First-principles data

At the hybrid DFT (HSE06) level, N_C in beta-silicon carbide (remark: a further charge may be stable; this method missed its lab check) shows a most positive stable charge state of 1 e and a lowest stable charge state of 0.00 e. At the HSE06-D3(BJ)//r2SCAN+rVV10 level, the etch step (*CH2)(*O)2SiF + CH3F(g) → (*O)2SiF2 + *CH2(CH3) (CH3F breaking the Si-C back bond; CH2 in place of one of the site's O neighbours) on hydroxylated α-cristobalite SiO2(101) surface with a single-silanol density of 4.9 OH/nm² (lateral cell area of 1.63 nm²) (remark: r2SCAN+rVV10 missed its lab check on barriers) shows a reaction barrier with respect to the adsorbed reactant of 3.52 eV and an ETS relative to the separated reactants of 3.20 eV.